{"formula": "baddeleyite-type hafnium(IV) oxide", "case": "Ag in an interstitial position (Ag_i), charge 0, spin 1/2, about C1 symmetry, nucleus: O with 3 Hf at 2.15 to 2.16 Å and 1 Ag at 2.18 Å, 2.18 Å from the atom with the most spin", "xc": "r²SCAN on HSE06 geometries", "remark": "this charge is never the stable one; in a test radical the isotropic part was over 25% off the all-electron value", "¹⁷O Fermi contact term [MHz]": -32.8, "¹⁷O dipolar hyperfine coupling T (A∥ = a_iso + 2T) [MHz]": -13.2}
{"formula": "alpha-Al2O3", "sg": "R-3c", "case": "Ca on Al's site next to Ge on Al's site, charge +2, spin 1, about C1 symmetry, nucleus: O with 4 Al at 1.88 to 2.15 Å and 1 O at 2.13 Å, 7.14 Å from the atom with the most spin", "xc": "PBEsol on HSE06 geometries", "¹⁷O Fermi contact term [MHz]": -17.2, "¹⁷O dipolar hyperfine coupling T (A∥ = a_iso + 2T) [MHz]": -31.4, "¹⁷O nuclear quadrupole coupling e²Qq/h [MHz]": -6.06, "Voronoi atomic spin population ρ [electrons]": 0.391}
{"formula": "monoclinic zirconium(IV) oxide", "case": "complex of C substituting for O and Cl substituting for O (C_O–Cl_O), charge -2, spin 1/2, on the O site with 4 Zr at a mean 2.21 Å and the O site with 3 Zr at a mean 2.09 Å, about C1 symmetry, nucleus: O with 4 Zr at 2.11 to 2.31 Å, 2.11 Å from the atom with the most spin", "xc": "PBEsol on HSE06 geometries", "¹⁷O Fermi contact term [MHz]": 2.40, "¹⁷O dipolar hyperfine coupling T (A∥ = a_iso + 2T) [MHz]": -5.64, "¹⁷O nuclear quadrupole coupling e²Qq/h [MHz]": -0.30, "Voronoi atomic spin population ρ [electrons]": 0.065}